| compound | space group | system | theory | density of electronic states g(E) within roughly 0.4 eV on either side of the Fermi level [states/eV per atom] |
|---|---|---|---|---|
| Hf2Au | I4/mmm | Zr substituting for Hf, under -0.75% of biaxial strain in the (001) plane, 1 in 18 | PBE | 0.476 |